Compound	Space group	Theory	r²SCAN energy gap with spin-orbit interaction [eV]
LaKTeS	#160	r2SCAN + spin-orbit coupling	1.80